| crystal | space group | case | functional | remark | result |
|---|---|---|---|---|---|
| MoO3 | Pna2_1 | Sb replacing Mo (Sb_Mo) | r2SCAN with HSE06 band edges | - | transition level above valence band (+3/+2) 0.01 eV; transition level below conduction band (+3/+2) 3.07 eV |
| Ba3As2P4O16 | C2/c | K replacing Ba (K_Ba), crystallographic site 8f, atomic coordinates (0.21, 0.07, 0.77) | HSE06 | further charges may be stable | transition level above valence band (0/-1) 0.66 eV; transition level below conduction band (0/-1) 5.51 eV |
| CaZnOS | P6_3mc | N replacing S (N_S) | HSE06 | - | transition level above valence band (0/-1) 1.15 eV; transition level below conduction band (0/-1) 2.89 eV |
| monoclinic HfO2 | P21/c | Si on Hf's site next to interstitial O | PBE0 | some electrons of Si_Hf–O_i(-4) may be the host's own; Si_Hf–O_i(-4) may not be converged | transition level above valence band (-2/-4) 5.74 eV |
| orthorhombic As2O5 | - | As vacancy (V_As), Wyckoff position 4a (0.12, 0.65, 0.9) | r2SCAN with HSE06 band edges | further charges may be stable | transition level above valence band (-3/-4) 3.40 eV; transition level below conduction band (-3/-4) 0.37 eV |
| Mg3TeSe2 | Cc | N replacing Te (N_Te) | r2SCAN+rVV10 with HSE06 band edges | further charges may be stable | transition level above valence band (0/-1) 0.75 eV; transition level below conduction band (0/-1) 2.50 eV |
| Sc2(CN2)3 | R-3c | N vacancy (V_N) | HSE06 | - | transition level above valence band (+1/0) 3.78 eV; transition level below conduction band (+1/0) 0.89 eV; transition level above valence band (0/-2) 4.09 eV; transition level below conduction band (0/-2) 0.58 eV |
| cuspidine (Ca4Si2O7F2) | - | Ca vacancy (V_Ca), Wyckoff 4e, x = 0.33, y = 0.14, z = 0.92 | DD-RSH-CAM | - | transition level above valence band (0/-1) 2.27 eV; transition level below conduction band (0/-1) 6.65 eV; transition level above valence band (-1/-2) 3.38 eV; transition level below conduction band (-1/-2) 5.54 eV |
| LaBiO4 | C2/c | native O interstitial (O_i) | HSE06 | - | transition level above valence band (0/-1) 2.38 eV; transition level below conduction band (0/-1) 0.07 eV |
| Cu2BeSiSe4 | I-42m | Mg replacing Cu (Mg_Cu) | HSE06 | - | transition level above valence band (+1/0) 1.65 eV; transition level below conduction band (+1/0) 0.05 eV; transition level above valence band (0/-1) 1.66 eV; transition level below conduction band (0/-1) 0.04 eV |
| HfZrO4 | Pc | Si replacing Hf next to F replacing O (Si_Hf–F_O), ordered alloy structure | PBE0 | some electrons of F_O–Si_Hf(-2) may be the host's own | transition level above valence band (-1/-2) 5.49 eV |
| Cs3AsS4 | Pnma | S on As's site | r2SCAN+rVV10 with HSE06 band edges | - | transition level above valence band (+1/0) 2.09 eV; transition level below conduction band (+1/0) 1.39 eV; transition level above valence band (0/-1) 2.33 eV; transition level below conduction band (0/-1) 1.14 eV |